First-principles data

Zn<sub>3</sub>Pd (I4/mmm, no. 139) | HSE03+SOC | average DOS within approximately ±0.2 eV of the Fermi level 0.203 states/eV per atom | mean Fermi velocity ⟨v<sub>F</sub>⟩ 10.93 10⁵ m/s
Ga<sub>2</sub>La<sub>4</sub>O (I4/mmm, no. 139) | HSE06 | average DOS within approximately ±0.2 eV of the Fermi level 0.437 states/eV per atom | shear modulus (VRH average) 28.97 GPa | Hill-averaged Young's modulus 74.80 GPa | stiffness matrix element C11 126.2 GPa | stiffness matrix element C12 37.82 GPa | stiffness matrix element C13 34.77 GPa
AlW<sub>2</sub>Nb<sub>3</sub> (P4/mmm, no. 123), in the unit cell of V<sub>3</sub>W<sub>2</sub>Al | r2SCAN | average DOS within approximately ±0.2 eV of the Fermi level 0.526 states/eV per atom | orientationally averaged unscreened plasma frequency 4.827 eV | in-plane Drude plasma frequency 4.784 eV | intraband plasma frequency ω<sub>p</sub> (E ∥ c) 4.914 eV | orientation-averaged ρλ product 11.14 10⁻¹⁶ Ω m² | basal-plane resistivity scaling figure of merit (ρ<sub>0λ</sub>) 11.56 10⁻¹⁶ Ω m²
Au<sub>2</sub>MoTa (Cmmm, no. 65) | r2SCAN | average DOS within approximately ±0.2 eV of the Fermi level 0.847 states/eV per atom | mean Fermi velocity ⟨v<sub>F</sub>⟩ 4.311 10⁵ m/s
Hf3Fe2Ni (P4/mmm) | OFR2 | average DOS within approximately ±0.2 eV of the Fermi level 0.756 states/eV per atom
trigonal BaSi2 (P-3m1), -0.75% biaxial strain in the (10-10) plane | HSE06 | average DOS within approximately ±0.2 eV of the Fermi level 0.211 states/eV per atom | mean Fermi velocity ⟨v<sub>F</sub>⟩ 6.105 10⁵ m/s | strain energy 1.068 meV/atom | mean in-plane normal stress in the tension-positive convention -0.882 GPa
PtAu2 (C2/m) | LDA | average DOS within approximately ±0.2 eV of the Fermi level 0.534 states/eV per atom
Bi<sub>3</sub>Ga<sub>2</sub>In (I-4m2, no. 119), in the unit cell of InGa<sub>2</sub>Sb<sub>3</sub> | revTPSS | average DOS within approximately ±0.2 eV of the Fermi level 0.083 states/eV per atom
NbZrN<sub>2</sub> (Pmmn, no. 59) | LDA (VWN) | average DOS within approximately ±0.2 eV of the Fermi level 0.418 states/eV per atom
MoRuNi2 (I-4m2) | LDA | average DOS within approximately ±0.2 eV of the Fermi level 1.029 states/eV per atom | mean Fermi velocity ⟨v<sub>F</sub>⟩ 2.637 10⁵ m/s
AgAuZr<sub>2</sub> (Cmmm, no. 65) | LDA | average DOS within approximately ±0.2 eV of the Fermi level 1.034 states/eV per atom | mean Fermi velocity ⟨v<sub>F</sub>⟩ 4.974 10⁵ m/s
CrMn2Ru (Fm-3m) | PBEsol+SOC (remark: doubtful) | average DOS within approximately ±0.2 eV of the Fermi level 0.617 states/eV per atom | highest spin moment of any atom 3.240 Bohr magnetons | magnitude of the largest atomic orbital magnetic moment 0.033 Bohr magnetons
NiPd<sub>2</sub>Co (P4/mmm, no. 123) | PBEsol | average DOS within approximately ±0.2 eV of the Fermi level 1.474 states/eV per atom | mean Fermi velocity ⟨v<sub>F</sub>⟩ 2.474 10⁵ m/s | spin polarization near E<sub>F</sub> -77.53 % | highest spin moment of any atom 1.942 Bohr magnetons
Zr<sub>2</sub>B (R3m, no. 160) | LDA | average DOS within approximately ±0.2 eV of the Fermi level 0.828 states/eV per atom
Sn<sub>5</sub>Mg (P-62m, no. 189), +0.75% [0001] uniaxial strain | PBEsol | average DOS within approximately ±0.2 eV of the Fermi level 0.497 states/eV per atom | strain energy 0.401 meV/atom | σ (uniaxial, tension positive) 0.576 GPa
Rh<sub>3</sub>Pt (Cmmm, no. 65), in the unit cell of PtPd<sub>3</sub> | PBEsol | average DOS within approximately ±0.2 eV of the Fermi level 1.649 states/eV per atom | mean Fermi velocity ⟨v<sub>F</sub>⟩ 3.787 10⁵ m/s